Computed values

When RuIr7 (No. 225) is calculated with DFT-r2SCAN, the volume is 14 Å³/atom.
We ran vdW-DF-cx on HfSH2 (No. 160) and found that its volume is 11 Å³/atom.
We ran PET-OMAD-S (machine-learned potential) on KRbBi2S4 (No. 5) and found that its volume is 30 Å³/atom.
When ordered Mg0.4Cd0.6Te (No. 160) is calculated with DFT-PBEsol, the volume is 34 Å³/atom.
When ZnLuNO (Pmma) is calculated with SevenNet-l3i5 (machine-learned potential), the volume is 14 Å³/atom.
We ran DFT-HSE06 on VWP2 (Pmc21) and found that its volume is 14 Å³/atom.
We ran DFT-PBEsol on GaAl2N3 (No. 129) (+1.2% biaxial strain parallel to (110)) and found that its volume is 9 Å³/atom.
When TiTaPtAl5 (No. 25) is calculated with DFT-r2SCAN, the volume is 16 Å³/atom.